First-principles data

| crystal | symmetry | functional | result |
|---|---|---|---|
| Ti2V4C3P3 | C2/c, monoclinic | r2SCAN | field gradient Vzz (Ti) -1.38 ×10²¹ V/m²; field gradient's asymmetry (Ti) 0.53; quadrupole coupling size (Ti) 8.23 MHz; highest NQR line (Ti) 1.71 MHz |
| molybdenum ferrite | C2/m, monoclinic | r²SCAN+U | elastic constant (C44) 57.0 GPa; elastic constant (C55) 54.8 GPa; elastic constant (C66) 56.1 GPa; elastic constant (C15) 4.8 GPa; elastic constant (C25) 0.3 GPa; elastic constant (C35) 3.8 GPa |
| Rh2In2Sn | P4/mbm, tetragonal | r2SCAN | plasma frequency 4.64 eV; rms Fermi velocity 6.16 ×10⁵ m/s; resistivity times mean free path 14.9 ×10⁻¹⁶ Ω m²; lowest plasma frequency 4.53 eV; highest plasma frequency 4.87 eV; resistivity times mean free path along best axis 14.0 ×10⁻¹⁶ Ω m² |
| SrMgAg2Sn2 | P-3m1, trigonal | r2SCAN | mean interband ε2 from 800 to 2500 nm 20 |
| Ca6Ag3Si5 | Cm | r2SCAN | resistivity times mean free path along worst axis 202 ×10⁻¹⁶ Ω m² |
| C7H6CuMo2N4O7 | P-1, triclinic | r²SCAN+rVV10 | net moment 0.00 μB/atom |
| Zr2Ni9Cu | P4/mmm, tetragonal | r2SCAN | site moments (Zr) -0.04 μB; site moments (Cu) 0.05 μB |
| HfZrIr6 | P4/mmm | r2SCAN | calculated band gap 0.00 eV |
| Sr2Ir2Ge | C2/c | r2SCAN | quadrupole coupling size (Ge) 48.7 MHz; highest NQR line (Ge) 8.01 MHz |
| NdZnIn | P6_3/mmc, hexagonal | r2SCAN | interband ε2 (0.5 eV) 89; interband ε2 (0.75 eV) 22; interband ε2 (1 eV) 20; interband ε2 (1.25 eV) 26; interband ε2 (1.5 eV) 19; interband ε2 (2 eV) 12 |
| Sr2Mg3Zn4 | Cmce, orthorhombic | r2SCAN | calculated band gap 0.00 eV |
| BaCoSbO5 | C2/c, monoclinic | r²SCAN+U shifted to the HSE06 gap | onset of direct absorption at 1 per μm 3.18 eV; calculated onset above band gap 0.24 eV; onset of direct absorption at 10 per μm 3.55 eV; direct absorption at 589 nm 0.00 per μm; efficiency of an ideal solar cell 0.5 μm thick by direct absorption 3.1 % |
| HfNiPdZn | I-4m2, tetragonal | r2SCAN | permittivity at 633 nm (ε1) 3.4; permittivity at 633 nm (ε2) 24 |
| Ti2VIr | Fm-3m, cubic | r²SCAN with spin–orbit coupling | orbital moments (spins along a, Ti) -0.009 μB; orbital moments (spins along a, V) 0.002 μB |
| V12PtGe3 | Pmmm, orthorhombic | r2SCAN | mean Bader charge (V) 0.54 e; mean Bader charge (Pt) -2.31 e; mean Bader charge (Ge) -1.40 e |
| ThFePN | P4/nmm, tetragonal | r2SCAN | volume 17.1 Å³/atom |
| ZrMoFe | Amm2, orthorhombic | r2SCAN | resistivity times mean free path along worst axis 41.9 ×10⁻¹⁶ Ω m² |
| TaRh4Pt2 | P1, triclinic | r2SCAN | volume 14.6 Å³/atom |
| Sc2MnGe2 | P4/mbm, tetragonal | r2SCAN | states at the Fermi level per eV per atom of its element (Sc 3d) 0.56; states at the Fermi level per eV per atom of its element (Mn 3d) 0.38; states at the Fermi level per eV per atom of its element (Ge 4s) 0.014; states at the Fermi level per eV per atom of its element (Ge 4p) 0.17 |
| FrAuH3 | I4/mmm | r2SCAN | mean Bader charge (Fr) 0.85 e; mean Bader charge (Au) -0.09 e; mean Bader charge (H) -0.25 e |
| CrHf3S8 | R-3m, rhombohedral | r²SCAN+rVV10 | nearest neighbours (Cr–S) 2.43 Å; nearest neighbours (Hf–S) 2.53 Å |
| PdV2S5 | C2/m | r2SCAN | elastic constant (C11) 74.2 GPa; elastic constant (C12) 34.8 GPa; elastic constant (C13) 12.8 GPa; elastic constant (C22) 198 GPa; elastic constant (C23) 32.6 GPa; elastic constant (C33) 155 GPa |
| K6H4S | Cmcm, orthorhombic | r²SCAN+rVV10 shifted to the HSE06 gap | refractive index at long wavelengths 1.67; electronic permittivity 2.78; refractive index at 589 nm 1.72; birefringence at long wavelengths 0.029; birefringence at 589 nm 0.040; Abbe number 16 |
| La2IrZn | P2_1/m, monoclinic | r2SCAN | states at Fermi level with spin-orbit coupling 0.84 per eV per atom; cohesive energy with spin-orbit coupling 4.49 eV/atom |